[r2SCAN+rVV10] Li6PdBr8 (lithium palladium bromide) (Fm-3m, no. 225): calculated VBM–CBM gap = 0.81 eV
[r2SCAN+rVV10] Lu2SI2 (R-3m, no. 166): net spin moment = 0.00 μB per atom
[r2SCAN+U] VO2 (vanadium oxide) (Pna21, no. 33): enthalpy of formation = -2.39 eV atom⁻¹ [observed: VO2 (P21/c): formation enthalpy = -714.1 kJ/mol (298 K)]
[DFT-PBE] K2AgF6 (potassium silver fluoride) (C2/m, no. 12), compare: mixture: DFT-PBE atomic volume = 16.43 Å3/atom, formation energy (DFT-PBE) = -1.821 eV atom⁻¹, max. atomic moment μ_max (PBE) = 0.33 μ_B